DFT results

r²SCAN molecular dynamics run on monolayer of WSe2, one impact of a neutral 5 eV H atom, incident along the normal, on a line that passes 0.51 Å from Se at the top and 1.48 Å from W 1.7 Å below the top, slab at 0 K, at the moment of the greatest force on the projectile (remark: one trajectory, not a mean) finished: force on the incident particle = 22.6 eV/Å, nearest-neighbour projectile–Se separation dNN = 1.08 Å, projectile depth d below the host's uppermost atom (d < 0 above it) = -0.90 Å, projectile's kinetic energy = 1.39 eV
r²SCAN molecular dynamics run on restructured a-Si3N4 with NH2 and NH, one impact of a neutral 50 eV Ar atom, normal incidence aimed 1.32 Å from one N and 1.86 Å from another, these lying 3.1 Å and 2.8 Å below the top respectively, slab at 0 K, at F_max on the projectile (remark: one trajectory, not a mean; a learned potential made the glass) finished: force on the incident particle = 70.2 eV/Å, nearest-neighbour projectile–Si separation dNN = 1.41 Å, projectile's kinetic energy = 13.24 eV
r²SCAN molecular dynamics run on initially bare W(110), after adding 14.2 F per nm², one impact of a neutral 15 eV Ar atom, incident along the normal, aimed at a point 0.1 Å from the middle of the widest gap between the top atoms, on a line that passes 1.92 Å from F 1.6 Å above the top and 1.74 Å from F 1.2 Å above the top, slab at 0 K, at the moment of the greatest force on the projectile (remark: one trajectory, not a mean) finished: force on the incident particle = 25.3 eV/Å, nearest-neighbour projectile–W separation dNN = 1.84 Å, projectile depth d below the host's uppermost atom (d < 0 above it) = -1.42 Å, projectile's kinetic energy = 1.02 eV
r²SCAN molecular dynamics run on α-cristobalite SiO2(101) with 4.9 single silanols per nm², after adding 2.5 HCl per nm², one impact of a neutral 50 eV Ar atom, incident along the normal, on a line that passes 1.64 Å from O 0.3 Å below the top and 1.97 Å from H at the top, slab at 0 K, at the moment of the greatest force on the projectile (remark: one trajectory, not a mean) finished: force on the incident particle = 45.8 eV/Å, nearest-neighbour projectile–Si separation dNN = 1.55 Å, projectile depth d below the host's uppermost atom (d < 0 above it) = 1.69 Å, projectile's kinetic energy = 14.91 eV
r²SCAN molecular dynamics run on bare anatase TiO2(101), one impact of a neutral 25 eV Ar atom, incident along the normal, aimed at a point 0.1 Å from the highest Ti atom, on a line that passes 1.58 Å from O at the top and 0.10 Å from Ti 0.9 Å below the top, slab at 0 K, at the moment of the greatest force on the projectile (remark: one trajectory, not a mean) finished: force on the incident particle = 50.7 eV/Å, nearest-neighbour projectile–Ti separation dNN = 1.55 Å, projectile depth d below the host's uppermost atom (d < 0 above it) = -0.56 Å, projectile's kinetic energy = 4.68 eV
r²SCAN molecular dynamics run on Cl-covered Si(111) with one Cl adsorbed on each first-layer Si atom, one impact of a neutral 25 eV Ar atom, perpendicular incidence, path 1.72 Å from Cl lying 2.1 Å above the top and 1.72 Å from Si lying at the top itself, slab temperature 0 K, at the time of largest force on the projectile (remark: one trajectory, not a mean) finished: force on the incident particle = 23.1 eV/Å, nearest-neighbour projectile–Si separation dNN = 1.68 Å, projectile depth d below the host's uppermost atom (d < 0 above it) = -0.69 Å, projectile's kinetic energy = 2.59 eV
r²SCAN molecular dynamics run on fluorinated monoclinic HfO2(-111) at a coverage of 18.3 F nm⁻², one impact of a neutral 50 eV Xe atom, at the instant of maximum force on the projectile, normal incidence onto a 0 K slab, aimed 0.1 Å from the highest Hf, flight line 0.54 Å from F (1.8 Å above the top) and 0.10 Å from Hf (at the top) (remark: one trajectory, not a mean) finished: force on the incident particle = 44.7 eV/Å, nearest-neighbour projectile–Hf separation dNN = 1.94 Å, projectile depth d below the host's uppermost atom (d < 0 above it) = -1.57 Å, projectile's kinetic energy = 6.12 eV
r²SCAN molecular dynamics run on bare MgO(100) surface, one impact of a neutral 25 eV H atom, incident along the normal, on a line that passes 1.09 Å from O at the top and 1.11 Å from Mg at the top, slab at 0 K, at the moment of the greatest force on the projectile (remark: one trajectory, not a mean) finished: force on the incident particle = 54.3 eV/Å, nearest-neighbour projectile–Mg separation dNN = 0.80 Å, projectile's kinetic energy = 6.27 eV